DFT results

| Formula | Symmetry | Theory | Modulus of elasticity in shear [GPa] | E-modulus [GPa] |
|---|---|---|---|---|
| tetragonal Zr5Au3 | P4/mmm, No. 123 | DFT (r2SCAN) | 39 | 106 |